Compound	Space group	Theory	Bulk modulus B0 [GPa]
CaYAg2Ge2	P-3m1	PBEsol	67